Formula, Symmetry, Theory, Result
IrPTe, P21/c, r2SCAN shifted to the HSE06 gap, calculated onset energy in excess of the band gap E_g 0.59 eV; photon energy at which the direct absorption coefficient reaches 10 μm⁻¹ 2.11 eV; α at 589 nm (direct transitions only) 10 per μm; theoretical maximum power conversion efficiency of a 0.5 μm thick solar cell from direct absorption 16.4 %
barium copper indium sulfide Ba4CuInS6, P21/c, r2SCAN+rVV10 shifted to the HSE06 gap, calculated onset energy in excess of the band gap E_g 0.35 eV; photon energy at which the direct absorption coefficient reaches 10 μm⁻¹ 3.49 eV; α at 589 nm (direct transitions only) 0.00 per μm; theoretical maximum power conversion efficiency of a 0.5 μm thick solar cell from direct absorption 7.0 %
LaAsP4, P21/m, r2SCAN shifted to the HSE06 gap, calculated onset energy in excess of the band gap E_g 0.82 eV; photon energy at which the direct absorption coefficient reaches 10 μm⁻¹ 2.19 eV; α at 589 nm (direct transitions only) 9.0 per μm; theoretical maximum power conversion efficiency of a 0.5 μm thick solar cell from direct absorption 9.9 %
MgZn3Te4, I-42m, r2SCAN+rVV10 shifted to the HSE06 gap, calculated onset energy in excess of the band gap E_g 0.03 eV; photon energy at which the direct absorption coefficient reaches 10 μm⁻¹ 3.47 eV; α at 589 nm (direct transitions only) 0.00 per μm; theoretical maximum power conversion efficiency of a 0.5 μm thick solar cell from direct absorption 12.1 %
MgSb4Se7, C2/m, r2SCAN+rVV10 shifted to the HSE06 gap, calculated onset energy in excess of the band gap E_g 0.24 eV; photon energy at which the direct absorption coefficient reaches 10 μm⁻¹ 1.31 eV; α at 589 nm (direct transitions only) 39 per μm; theoretical maximum power conversion efficiency of a 0.5 μm thick solar cell from direct absorption 21.1 %
Sc-V-Ni-Sn compound ScVNi2Sn2, Pmn21, r2SCAN shifted to the HSE06 gap, calculated onset energy in excess of the band gap E_g 0.42 eV; photon energy at which the direct absorption coefficient reaches 10 μm⁻¹ 1.14 eV; α at 589 nm (direct transitions only) 67 per μm; theoretical maximum power conversion efficiency of a 0.5 μm thick solar cell from direct absorption 13.2 %
Rb2AcNpSe4, P2/m, r2SCAN+rVV10 shifted to the HSE06 gap, calculated onset energy in excess of the band gap E_g 0.08 eV; photon energy at which the direct absorption coefficient reaches 10 μm⁻¹ 2.81 eV; α at 589 nm (direct transitions only) 1.5 per μm; theoretical maximum power conversion efficiency of a 0.5 μm thick solar cell from direct absorption 20.1 %
KUSe3S, P21/m, r2SCAN+rVV10 shifted to the HSE06 gap, calculated onset energy in excess of the band gap E_g 0.06 eV; photon energy at which the direct absorption coefficient reaches 10 μm⁻¹ 1.93 eV; α at 589 nm (direct transitions only) 20 per μm; theoretical maximum power conversion efficiency of a 0.5 μm thick solar cell from direct absorption 28.0 %
Cs3Ir2O6, R-3, r2SCAN shifted to the HSE06 gap, calculated onset energy in excess of the band gap E_g 0.01 eV; photon energy at which the direct absorption coefficient reaches 10 μm⁻¹ 1.23 eV; α at 589 nm (direct transitions only) 12 per μm; theoretical maximum power conversion efficiency of a 0.5 μm thick solar cell from direct absorption 30.6 %
francium lithium aluminum arsenide Fr2LiAlAs2, Ibam, r2SCAN+rVV10 shifted to the HSE06 gap, calculated onset energy in excess of the band gap E_g 0.17 eV; photon energy at which the direct absorption coefficient reaches 10 μm⁻¹ 2.51 eV; α at 589 nm (direct transitions only) 2.1 per μm; theoretical maximum power conversion efficiency of a 0.5 μm thick solar cell from direct absorption 21.7 %
CmS2, P21/c, r2SCAN shifted to the HSE06 gap, calculated onset energy in excess of the band gap E_g 0.86 eV; photon energy at which the direct absorption coefficient reaches 10 μm⁻¹ 2.44 eV; α at 589 nm (direct transitions only) 0.69 per μm; theoretical maximum power conversion efficiency of a 0.5 μm thick solar cell from direct absorption 14.3 %
Gd2(CN2)NI, Cmmm, r2SCAN shifted to the HSE06 gap, calculated onset energy in excess of the band gap E_g 0.72 eV; photon energy at which the direct absorption coefficient reaches 10 μm⁻¹ 4.08 eV; α at 589 nm (direct transitions only) 0.00 per μm; theoretical maximum power conversion efficiency of a 0.5 μm thick solar cell from direct absorption 2.2 %
K2TiTeS2, Cmcm, r2SCAN+rVV10 shifted to the HSE06 gap, calculated onset energy in excess of the band gap E_g 0.53 eV; photon energy at which the direct absorption coefficient reaches 10 μm⁻¹ 2.05 eV; theoretical maximum power conversion efficiency of a 0.5 μm thick solar cell from direct absorption 20.2 %
SeF, P1, r2SCAN+rVV10 shifted to the HSE06 gap, calculated onset energy in excess of the band gap E_g 0.31 eV; photon energy at which the direct absorption coefficient reaches 10 μm⁻¹ 2.58 eV; α at 589 nm (direct transitions only) 0.00 per μm; theoretical maximum power conversion efficiency of a 0.5 μm thick solar cell from direct absorption 13.1 %
CuP4Se3I, Cmce, r2SCAN+rVV10 shifted to the HSE06 gap, calculated onset energy in excess of the band gap E_g 0.45 eV; photon energy at which the direct absorption coefficient reaches 10 μm⁻¹ 3.10 eV; α at 589 nm (direct transitions only) 0.32 per μm; theoretical maximum power conversion efficiency of a 0.5 μm thick solar cell from direct absorption 16.2 %
cadmium zinc selenide CdZn4Se5, R3m, r2SCAN shifted to the HSE06 gap, calculated onset energy in excess of the band gap E_g 0.11 eV; photon energy at which the direct absorption coefficient reaches 10 μm⁻¹ 3.40 eV; α at 589 nm (direct transitions only) 1.3 per μm; theoretical maximum power conversion efficiency of a 0.5 μm thick solar cell from direct absorption 20.8 %
lithium chromium vanadium oxide Li2CrVO4, P2/m, r2SCAN+U shifted to the HSE06 gap, calculated onset energy in excess of the band gap E_g 0.54 eV; photon energy at which the direct absorption coefficient reaches 10 μm⁻¹ 3.05 eV; α at 589 nm (direct transitions only) 0.00 per μm; theoretical maximum power conversion efficiency of a 0.5 μm thick solar cell from direct absorption 3.0 %
SrYbI2F2, P4mm, r2SCAN shifted to the HSE06 gap+SOC, calculated onset energy in excess of the band gap E_g 0.26 eV; photon energy at which the direct absorption coefficient reaches 10 μm⁻¹ 5.40 eV; α at 589 nm (direct transitions only) 0.00 per μm; theoretical maximum power conversion efficiency of a 0.5 μm thick solar cell from direct absorption 5.1 %
Mg2TaMoO6, P21/m, r2SCAN+U shifted to the HSE06 gap, calculated onset energy in excess of the band gap E_g 0.31 eV; photon energy at which the direct absorption coefficient reaches 10 μm⁻¹ 3.05 eV; α at 589 nm (direct transitions only) 0.00 per μm; theoretical maximum power conversion efficiency of a 0.5 μm thick solar cell from direct absorption 6.0 %
rubidium gadolinium copper sulfide Rb2Gd4Cu4S9, C2/m, r2SCAN shifted to the HSE06 gap, calculated onset energy in excess of the band gap E_g 0.88 eV; photon energy at which the direct absorption coefficient reaches 10 μm⁻¹ 3.01 eV; α at 589 nm (direct transitions only) 0.33 per μm; theoretical maximum power conversion efficiency of a 0.5 μm thick solar cell from direct absorption 10.1 %
Hg3Sb2Br2, P-1, r2SCAN+rVV10 shifted to the HSE06 gap, calculated onset energy in excess of the band gap E_g 0.84 eV; photon energy at which the direct absorption coefficient reaches 10 μm⁻¹ 1.44 eV; α at 589 nm (direct transitions only) 36 per μm; theoretical maximum power conversion efficiency of a 0.5 μm thick solar cell from direct absorption 5.2 %
PSeCl, C2/m, r2SCAN+rVV10 shifted to the HSE06 gap, calculated onset energy in excess of the band gap E_g 0.35 eV; photon energy at which the direct absorption coefficient reaches 10 μm⁻¹ 3.63 eV; α at 589 nm (direct transitions only) 0.00 per μm; theoretical maximum power conversion efficiency of a 0.5 μm thick solar cell from direct absorption 5.1 %
AgIn2PSe2, I-4m2, r2SCAN+rVV10 shifted to the HSE06 gap, calculated onset energy in excess of the band gap E_g 0.03 eV; photon energy at which the direct absorption coefficient reaches 10 μm⁻¹ 2.26 eV; α at 589 nm (direct transitions only) 7.4 per μm; theoretical maximum power conversion efficiency of a 0.5 μm thick solar cell from direct absorption 26.4 %
radium nickel oxide RaNiO2, Cmcm, r2SCAN+U shifted to the HSE06 gap, calculated onset energy in excess of the band gap E_g 0.04 eV; photon energy at which the direct absorption coefficient reaches 10 μm⁻¹ 3.75 eV; α at 589 nm (direct transitions only) 0.00 per μm; theoretical maximum power conversion efficiency of a 0.5 μm thick solar cell from direct absorption 8.3 %